- BaNb8O14 (Pbam): AMSET without the carriers' screening of phonons (r2SCAN's bands fitted to HSE06's, with spin-orbit coupling) AMSET hole drift mobility at T = 600 K 1 cm²/(V s), (S²σ)_max for hole doping (AMSET, T = 600 K) 3.2 μW/(cm K²), Seebeck coefficient calculated with AMSET at 600 K and a hole concentration of 10¹⁹ cm⁻³ 561 μV K⁻¹, maximum p-type thermoelectric figure of merit at 600 K (assumed κ_L) 0.19, μ_h (AMSET, 600 K, second-best axis) 1 cm²/(V s), inverse hole lifetime due to polar phonons in the impurity-free crystal at 600 K 193.1 per ps
- Al₃BC₃ (#194): r2SCAN+rVV10 G-modulus 60 GPa, E 160 GPa; vs measured: Al3BC3 (phase not stated): shear modulus = 64 GPa (ceramic), Young's modulus = 163 GPa (ceramic)
- Mn₂Co₃Si (#65): r2SCAN+DMFT at 600 K with a fixed double counting, paramagnetic, with an assumed rate for phonons DMFT-calculated specific electrical resistance at 600 K 189 uOhm cm, DMFT Seebeck coefficient at 600 K -3 μV K⁻¹
- Sc₂InN (#194): r2SCAN bulk modulus B_0 108 GPa
- AgZn2AlO4 (I-42m): PBEsol, with HSE06's band energies acoustic phonon contribution to electron resistivity (to the nearest 5%) 15 %, electron momentum relaxation time 29 fs, μ_e (best axis, full e–ph matrix elements) 170 cm²/(V s), absolute value of the Seebeck coefficient S at n = 10¹⁸ cm⁻³ (n-type, same model) 300 μV K⁻¹, HSE06 electron DOS effective mass 0.30 mₑ, electron mobility perpendicular to the c axis in a tetragonal, trigonal or hexagonal crystal 170 cm²/(V s)
- MgMn₂Rh₂O₈ (#44), temperature: 300, grain: 20: Boltzmann equation in PET-OMat, on a structure that the potential relaxed and DFT didn't (remark: without scattering by spins) b-axis lattice thermal conductivity at room temperature (machine-learned interatomic potential, phonon BTE) 10.98 W/(m K), c-axis lattice thermal conductivity at room temperature from the Boltzmann transport equation with a machine-learned potential 12.97 W/(m K), κ_l,avg (grain size 20 nm, 300 K, MLIP-BTE) 4.22 W/(m K)
- YScAl (#63): r2SCAN density 3.70 g/cm^3, energy above the convex hull of competing phases 38 meV atom⁻¹, N(E_F) 0.82 per eV per atom
- (001) Ti₂WIn surface (#123): r2SCAN surface formation energy 1.59 J/m2
- AgMg₂GaS₄ (#121): r2SCAN+rVV10 bulk modulus B_0 65 GPa
- La₃GaO₆ (#36): DD-RSH-CAM with spin-orbit coupling theoretical band gap E_g 6.75 eV
- ZnAl2O4 spinel (Fd-3m): r2SCAN Debye velocity v_D 5.38 km/s, maximum speed of sound in any direction 9.44 km/s, minimum acoustic velocity v_min over all propagation directions 3.89 km/s, acoustic impedance Z (polycrystal) 40.8 MRayl, Cahill minimum thermal conductivity κ_min at room temperature 1.60 W/(m K)
- (101) Ca₆Al₇O₁₆F surface (#122): r2SCAN (remark: may be polar) surface formation energy 1.43 J/m2
- MgCu₄In (#216): anisotropic Eliashberg theory in r2SCAN Tc within anisotropic Migdal-Eliashberg theory at the r2SCAN level 0.1 K
- ordered ZnSnSb₁.₅P₀.₅ (#5): r2SCAN+rVV10 bulk modulus B_0 55 GPa
- Bi₂CdO₂Se₂ (#137): strained cells' stresses (r2SCAN+rVV10) P-wave modulus (AMSET input) 117 GPa
- CaIn₂P₂ (#194): derived from AMSET without the carriers' screening of phonons (r2SCAN's bands fitted to HSE06's, with spin-orbit coupling), and from the phonons' Boltzmann equation (r2SCAN) n-type zT_max at 600 K with κ_lat extrapolated from 300 K 0.3481